First-principles data

HSE06 + transition-state theory with a kT/h prefactor predicts that a N3≡Ga• dangling bond near the Al₂O₃/Al₀.₂₅Ga₀.₇₅N(0001) interface (0.9 Å into the Al0.25Ga0.75N from interface 1, the Ga face, (0001), of Al0.25Ga0.75N against Al2O3, total charge 0, reaction: Ga• + HF → Ga-F + H) (remark: one path at one site in one model; the released atom ends up bonded, not free; not checked against measurements) has a log10(k_rev/s⁻¹) with zero-point energy correction at 125 °C of 5.5 and a log10(k_rev/s⁻¹) with zero-point energy correction at 400 °C of 8.7.
HSE06 + transition-state theory with a kT/h prefactor gives an As dangling bond (backed by one As, one Ga and one In) near the interface of Al2O3 on As-terminated In0.5Ga0.5As(001) (1.4 Å into the In0.5Ga0.5As from interface 2, the lower As-terminated (001) face of In0.5Ga0.5As against Al2O3, total charge 0, reaction: among the atoms of As• + HF, a step that breaks As-H and forms As-H) (remark: one path at one site in one model; a more direct path may be much lower; the dangling bond's spin starts on another atom; more than one step, with one saddle converged; the products have a lower arrangement; not checked against measurements) a log10(k_rev/s⁻¹) with zero-point energy correction at 125 °C of -13.2 and a log10(k_rev/s⁻¹) with zero-point energy correction at 400 °C of -2.3.
HSE06 + transition-state theory with a kT/h prefactor gives a Si dangling bond (back-bonded to two Ge and one O) near the HfO₂/SiO₂/Si₀.₇₅Ge₀.₂₅(001) interface with Si₀.₇₅Ge₀.₂₅ strained to Si (0.4 Å into the Si0.75Ge0.25 from interface 4, the lower (001) face of Si0.75Ge0.25 against SiO2, total charge 0, reaction: among the atoms of Si-Cl + H2O, a step that breaks Si-Cl and forms Si-O, Hf-Cl and Cl-H) (remark: one path at one site in one model; a more direct path may be much lower; not checked against measurements) a log10(k_rev/s⁻¹) with zero-point energy correction at 125 °C of -5.8 and a log10(k_rev/s⁻¹) with zero-point energy correction at 400 °C of 2.1.
r2SCAN + transition-state theory with a kT/h prefactor predicts that N vacancy close to the Si(001)/Si₃N₄ interface (2.1 Å into the amorphous Si3N4 from interface 1, total charge +2, reaction: H in the N vacancy → the vacancy + H on a nearby anion) (remark: one path at one site in one model; the products have a lower arrangement; not checked against measurements) has a log10(k_rev/s⁻¹) with zero-point energy correction at 125 °C of 5.8 and a log10(k_rev/s⁻¹) with zero-point energy correction at 400 °C of 8.9.
RPBE + transition-state theory with a kT/h prefactor predicts that a Si-centred dangling bond with O₂Si back-bonds near the interface of SiO₂ grown on Si(110) (1.4 Å into the amorphous SiO2 from interface 1, total charge 0, reaction: Si• + HF → Si-F + H) (remark: one path at one site in one model; the released atom ends up bonded, not free; more than one step, with one saddle converged; not checked against measurements) has a log10(k_rev/s⁻¹) with zero-point energy correction at 125 °C of -3.6 and a log10(k_rev/s⁻¹) with zero-point energy correction at 400 °C of 3.4.
r2SCAN+rVV10 + transition-state theory with a kT/h prefactor gives a Si dangling bond (backed by three O) near the interface of SiO2 on Si0.75Ge0.25(110) strained to Si (4.3 Å into the amorphous SiO2 from interface 2, total charge 0, reaction: Si• + NH3 → Si-NH2 + H) (remark: one path at one site in one model; the bonds that change differ from those named; an end point may not be fully relaxed; the products have a lower arrangement; not checked against measurements) a log10(k_rev/s⁻¹) with zero-point energy correction at 125 °C of 9.3 and a log10(k_rev/s⁻¹) with zero-point energy correction at 400 °C of 11.0.
r2SCAN + transition-state theory with a kT/h prefactor predicts that an unsaturated bond on a Si atom bonded to three C atoms, close to the interface of SiO₂ on the polar faces of 4H-SiC, model 3 (0.6 Å into the 4H-SiC from interface 1, the Si face, (0001), of 4H-SiC against SiO2, total charge +1, reaction: Si-H + H on an anion → bare Si + H2) (remark: one path at one site in one model; the same calculation in HSE06 missed its lab check) has a log10(k_rev/s⁻¹) with zero-point energy correction at 125 °C of 6.9 and a log10(k_rev/s⁻¹) with zero-point energy correction at 400 °C of 9.6.
HSE06 + transition-state theory with a kT/h prefactor predicts that an O vacancy near the interface of amorphous Al2O3 on amorphous InGaZn4O7 (0.7 Å into the amorphous Al2O3 from interface 1, total charge +1, reaction: H in the O vacancy → the vacancy + H on a nearby anion) (remark: one path at one site in one model; the products have a lower arrangement; not checked against measurements) has a log10(k_rev/s⁻¹) with zero-point energy correction at 125 °C of 3.9 and a log10(k_rev/s⁻¹) with zero-point energy correction at 400 °C of 7.8.
RPBE + transition-state theory with a kT/h prefactor predicts that a pristine In–O bond near the a-SiO₂/a-InGaZnO₄ interface (structural model 2) (0.2 Å into the amorphous SiO2 from interface 2, total charge 0, reaction: In-O + H2O → In-OH + H-O) (remark: one path at one site in one model; the bonds that change differ from those named; not checked against measurements) has a log10(k_rev/s⁻¹) with zero-point energy correction at 125 °C of 8.6 and a log10(k_rev/s⁻¹) with zero-point energy correction at 400 °C of 10.6.
r2SCAN + transition-state theory with a kT/h prefactor predicts that V_O near the a-HfO₂/a-In₃GaZn₂O₈ interface (0.0 Å into the amorphous HfO2 from interface 2, total charge 0, reaction: the O vacancy + H2 → 2 H on its cations) (remark: one path at one site in one model; may include a change elsewhere in the stack; an end point may not be fully relaxed; not checked against measurements) has a log10(k_rev/s⁻¹) with zero-point energy correction at 125 °C of 5.2 and a log10(k_rev/s⁻¹) with zero-point energy correction at 400 °C of 8.6.
HSE06 + transition-state theory with a kT/h prefactor predicts that an N-Ga3 dangling bond near the polar GaN/Si₃N₄ interfaces (0.9 Å into the GaN from interface 2, the N face, (000-1), of GaN against Si3N4, total charge 0, reaction: N• + H2 → N-H + H) (remark: one path at one site in one model; the released atom ends up bonded, not free; not checked against measurements) has a log10(k_rev/s⁻¹) with zero-point energy correction at 125 °C of -0.4 and a log10(k_rev/s⁻¹) with zero-point energy correction at 400 °C of 5.3.
HSE06 + transition-state theory with a kT/h prefactor predicts that an O vacancy near the interface of amorphous Al2O3 on amorphous In3GaZn2O8 (0.6 Å into the amorphous In3GaZn2O8 from interface 2, total charge +1, reaction: H in the O vacancy → the vacancy + H on a nearby anion) (remark: one path at one site in one model; the products have a lower arrangement; not checked against measurements) has a log10(k_rev/s⁻¹) with zero-point energy correction at 125 °C of 5.8 and a log10(k_rev/s⁻¹) with zero-point energy correction at 400 °C of 8.9.
HISS + transition-state theory with a kT/h prefactor predicts that non-defect O atom near the interface of a-InGa₃Zn₂O₈ with an a-Al₂O₃ overlayer (3.1 Å into the amorphous Al2O3 from interface 2, total charge +1, reaction: O-H → H on another O, sought towards the channel's middle) (remark: one path at one site in one model; not checked against measurements) has a log10(k_rev/s⁻¹) with zero-point energy correction at 125 °C of 10.2 and a log10(k_rev/s⁻¹) with zero-point energy correction at 400 °C of 11.6.
HSE06 + transition-state theory with a kT/h prefactor gives a regular Al-O bond near the interface of amorphous Al₂O₃ on bixbyite In₂O₃(001) (0.4 Å into the amorphous Al2O3 from interface 1, total charge 0, reaction: Al-O + H2O → Al-OH + H-O) (remark: one path at one site in one model; the bonds that change differ from those named; an end point may not be fully relaxed; not checked against measurements) a log10(k_rev/s⁻¹) with zero-point energy correction at 125 °C of 2.4 and a log10(k_rev/s⁻¹) with zero-point energy correction at 400 °C of 6.9.
HISS + transition-state theory with a kT/h prefactor gives near-interface V_S, amorphous HfO₂ on 1L MoS₂ (1.5 Å into the monolayer MoS2 from interface 1, total charge +1, reaction: H in the S vacancy → the vacancy + H on a nearby anion) (remark: one path at one site in one model; the products have a lower arrangement; not checked against measurements) a log10(k_rev/s⁻¹) with zero-point energy correction at 125 °C of -24.7 and a log10(k_rev/s⁻¹) with zero-point energy correction at 400 °C of -9.1.
HSE06 + transition-state theory with a kT/h prefactor predicts that a near-interface Si dangling bond with three Si neighbours in HfO₂/SiO₂/Si(001) (0.4 Å into the Si from interface 1, the upper (001) face of Si against SiO2, total charge 0, reaction: Si-H → bare Si + H in a nearby bond) (remark: one path at one site in one model; the products have a lower arrangement; this method missed its lab check) has a log10(k_rev/s⁻¹) with zero-point energy correction at 125 °C of 4.9 and a log10(k_rev/s⁻¹) with zero-point energy correction at 400 °C of 8.4.